InCd$_{2}$Ag$_{3}$Ba$_{3}$Ge$_{6}$ (space group No. 22)
functional: SCAN+rVV10
electronic density of states near the Fermi level (within about 0.4 eV): 0.257 states/eV per atom

MnRu2As (space group P4/mmm), spins up-up-down
functional: r²SCAN
electronic density of states near the Fermi level (within about 0.4 eV): 0.618 states/eV per atom
spin polarization around the Fermi energy: 14.04 %
maximum local spin moment: 3.677 Bohr magnetons

PbTa5C3Ge3 (space group P3m1)
functional: LDA
electronic density of states near the Fermi level (within about 0.4 eV): 0.586 states/eV per atom

Pd$_{2}$MnMg (space group No. 166)
functional: r²SCAN
electronic density of states near the Fermi level (within about 0.4 eV): 0.400 states/eV per atom
maximum local spin moment: 4.157 Bohr magnetons

La$_{3}$GeS$_{2}$ (space group No. 12), C2/m atomic arrangement
functional: HSE06
electronic density of states near the Fermi level (within about 0.4 eV): 0.267 states/eV per atom

VPt2Al4 (space group R-3m), +2% uniaxial strain along [1-100]
functional: r²SCAN
remark: not the ground state
electronic density of states near the Fermi level (within about 0.4 eV): 0.392 states/eV per atom
total energy per atom referenced to zero strain: 4.445 meV/atom
longitudinal stress in uniaxial tension (+) or compression (−): 4.568 GPa

Sr3Rh7Cu2 (space group R-3m)
functional: AM05
electronic density of states near the Fermi level (within about 0.4 eV): 1.239 states/eV per atom

LuGa3 (space group I4/mmm)
functional: r²SCAN
electronic density of states near the Fermi level (within about 0.4 eV): 0.436 states/eV per atom